First-principles data

With r2SCAN meta-GGA, we obtain for Li4SnGeO6 in C2 an avg. Bader charge (Li) of 0.90 e, an avg. Bader charge (Sn) of 2.52 e, an avg. Bader charge (Ge) of 2.47 e and an avg. Bader charge (O) of -1.43 e.
Calculations on SmBiW<sub>2</sub>O<sub>9</sub> in Pnma, orthorhombic with r2SCAN meta-GGA yield an avg. Bader charge (Sm) of 2.33 e, an avg. Bader charge (Bi) of 1.99 e, an avg. Bader charge (W) of 3.07 e and an avg. Bader charge (O) of -1.16 e.